First-principles data

r²SCAN+rVV10 gives NH3 adsorbed on diamond(100)-(2×1), with one H on each dimer atom (coverage 0.99 per nm², intact) a d_min(N_ads···H_surf), nonbonded of 2.69 Å and a largest N-H bond length change upon adsorption of 0.001 Å.